DFT results

LDA run on CmPd3 (Pm-3m), (111) slab, 9.4 Å film (remark: not the ground state; doubtful: it includes the strain energy of another functional's geometry) finished: surface energy σ = 1.63 J m⁻²
r2SCAN run on IrLa3Mg3Pd2 (P-62m), (10-10) slab, 6.5 Å film finished: density of electronic states g(E) within roughly 0.2 eV on either side of the Fermi level = 0.689 states/eV per atom
HSE06 run on Mg3BN3 (P63/mmc), Lu substituting for Mg (4-fold site), 1 in 24 (remark: doubtful) finished: net μ_spin per cell = 0.000 μ_B, largest local spin magnetic moment μ_spin = 0.000 μ_B
BEEF-vdW run on CuGaHf4 (P4/mcc), (101) slab, 8.1 Å film (remark: doubtful: it includes the strain energy of another functional's geometry) finished: surface energy σ = 1.84 J m⁻²